First-principles data

- rhombohedral Bi$_2$GeTe$_4$ in R$\bar{3}$m, ultrathin sheet, 2L: LDA ionization energy 4.93 eV
- monoclinic AsIn$_4$P$_2$Sb in Cm, (010) facet, 10.9 Å thick film: PBE ionization energy 4.89 eV
- cadmium(II) sulfide, slab model of the (110) surface, ca. 10 Å thick, outermost sulfur exchanged for selenium: PBEsol ionization energy 5.70 eV
- orthorhombic barium monosilicide in Cmcm, (100) facet, 9.9 Å thick film: PBE work function 2.69 eV
- cubic AlMn$_2$Nb in Fm$\bar{3}$m, (110) facet, 6.4 Å thick film: PET-OMat-S (machine-learned potential) surface energy 2.12 J/m²
- monoclinic Cl$_2$N$_2$TiZr in P2/m: PET-OMAD-S+D3(BJ) (machine-learned potential) bulk modulus 65 GPa
- ZnGeAsP in I212121: PBE electron effective mass 0.04 electron masses
- rhombohedral Ca$_4$S$_5$Sr in R$\bar{3}$m, (11$\bar{2}$0) facet, 6.1 Å thick film: SevenNet-l3i5 (machine-learned potential) surface energy 0.95 J/m²
- rhombohedral CSi$_3$ in R$\bar{3}$m, point defect B$_\text{C}$, 1 of 8 replaced: r2SCAN (remark: doubtful) substitution energy -0.85 eV
- tetragonal NiRuSi$_2$ in P4/mmm: PBEsol density of states within about 0.4 eV of the Fermi level 0.369 states/eV per atom
- TaReS4 in No. 6, sheet, 1 ML: HSEsol calculated band gap 1.90 eV
- trigonal Cl$_3$K$_2$Na in P$\bar{3}$m1, (11$\bar{2}$0) facet, 8.6 Å thick film: PBE surface energy 0.24 J/m²